Simulation summary

compound & space group & system & lab value & functional & remark & result \\
\hline
BaSeS & Cc & start: r²SCAN & - & GW (G0W0 from r2SCAN) & - & calculated band gap E$_g$ 2.84 eV \\
Ca$_3$MnN$_3$H & P6$_3$/m & double counting: fixed, kelvin: 600 & - & PBEsol+DMFT at 600 K with a fixed double counting, paramagnetic & - & DMFT mass enhancement 1.9; DMFT electronic specific heat coefficient per formula unit 49.0 mJ/(mol K²); maximum persistent local magnetic moment along one axis in the paramagnetic state (DMFT) 1.0 μB; maximum DMFT instantaneous local moment √⟨m_z²⟩ 1.93 μB \\
cubic perovskite RbVF$_3$ & - & - & - & r2SCAN+rVV10 & - & calculated lowest direct bandgap 2.89 eV \\
LiH$_3$F$_4$ & R32 & - & - & DFT (PBE) & - & ΔH$_f$ -1.93 eV atom⁻¹ \\
Sc$_3$NiSi$_3$ & Imm2 & - & - & DFT (PBE) & - & ΔH$_f$ -0.76 eV atom⁻¹ \\
cristobalite-type BPO$_4$ & I$\bar{4}$ & - & - & PBE0 & - & total magnetic moment per atom 0.00 μ_B/atom \\
LiFeS$_2$ & P1 & - & - & r2SCAN+rVV10 & - & largest atomic magnetic moment 3.54 μB; μ_0M_s 0.00 T; energy by which FM order is favored over the best competing order -348 meV per magnetic atom \\
PbGeO$_4$ & I4$_1$/a & - & - & DFT (r2SCAN) & - & shear modulus of elasticity 49 GPa; elastic modulus (E) 132 GPa \\
SrPd$_3$Ga$_2$ & P6/mmm & - & - & DFT (r2SCAN) & - & mass density 8.19 g/cc; atomisation energy per atom 4.11 eV atom⁻¹; DOS at the Fermi level 0.191 per eV per atom \\
K$_2$NiF$_6$ & Fm$\bar{3}$m & - & - & hybrid DFT (HSE06) & - & calculated lowest direct bandgap 4.60 eV \\
Pb$_3$FeAs$_8$O$_{24}$ & P2/m & - & - & r2SCAN+U+rVV10 & the magnetic order is undecided & total magnetic moment per atom 0.11 μ_B/atom \\
PbAl$_2$O$_4$ & P1 & - & PbAl2O4 (P21): density = 5640 kg/m³ & DFT (PBE) & - & mass density 4.92 g/cc; energy above the convex hull of competing phases 33 meV/atom; atomisation energy per atom 5.62 eV atom⁻¹ \\
K$_2$CuCrF$_6$ & Fm$\bar{3}$m & - & - & r2SCAN+U & - & ΔH$_f$ -2.73 eV atom⁻¹ \\
LiPd$_2$GaO$_6$ & C2/m & - & - & DFT (r2SCAN) & - & volume 11.4 Å^3/atom \\
K$_4$CuNiS$_4$ & P$\bar{1}$ & - & - & DFT (r2SCAN) & - & mass density 2.66 g/cc; energy above the convex hull of competing phases 34 meV/atom; atomisation energy per atom 3.35 eV atom⁻¹ \\
CsZnSbAs & P4/nmm & - & - & DFT (PBE) & - & volume 32.4 Å^3/atom \\
MnHfO3 & R3c & - & - & r2SCANh & - & electronic band gap (r2SCANh hybrid meta-GGA) 4.23 eV; difference between the direct and fundamental band gaps (r2SCANh) 0.02 eV \\
BaCd2Sb2 & P-3m1 & element: Ba & - & PBEsol, harmonic & - & PBEsol rms displacement of Ba along one axis at 298 K 0.116 Å \\
PdGeSe & Pca2$_1$ & - & - & r2SCAN+rVV10 & - & shear modulus of elasticity 58 GPa; elastic modulus (E) 148 GPa \\
ordered Cs$_{0.25}$Li$_{0.75}$Cl & Cmcm & - & - & DFT (r2SCAN) & - & total magnetic moment per atom 0.00 μ_B/atom \\
HeCs$_2$SiF$_6$ & Fm$\bar{3}$m & - & - & DD-r2SCANH with spin-orbit coupling & - & DD-r²SCANH E$_g$(min. direct) − E$_g$(fundamental) 0.04 eV \\
La$_2$MgSn$_2$ & P4/mbm & - & - & DFT (r2SCAN) & - & volume 30.4 Å^3/atom \\
Mn2TiO6 & P1 & - & - & r2SCAN+rVV10 & - & mass density 4.68 g/cc; energy above the convex hull of competing phases 40 meV/atom; atomisation energy per atom 5.68 eV atom⁻¹ \\
Na2UF6 & P-31m & - & - & r2SCAN+U & the magnetic order is undecided & total magnetic moment per atom 0.22 μ_B/atom \\